First-principles data

At the r2SCAN+rVV10 level, an unsupported 8-cation-layer Hf0.5Zr0.5O2 (110) slab cleaved from the monoclinic P21/c phase (Hf and Zr planes interleaved one by one, top and bottom faces each gaining 3 O as peroxide per 38 Å² cell) (remark: not checked against measurements) shows a mean cation Bader charge in cation layer 7 (counted from the face with the higher vacuum level) of 2.65 e and a mean cation Bader charge in cation layer 8 (counted from the face with the higher vacuum level) of 2.61 e.